Calculated properties

According to r²SCAN, ScMo2O6 in P42/mnm, #136 has a bulk modulus B of 232 GPa.

At the r²SCAN+rVV10 level, the (013) surface of NdSmTe3 in Pnma (remark: 4f levels left out) shows an ionization potential of 4.76 eV.